First-principles data

Formula; Space group; Case; Functional; WF [eV]
YSc3Ni4; R-3m; (10-10) surface, 3.8 Å film; PBEsol; 2.7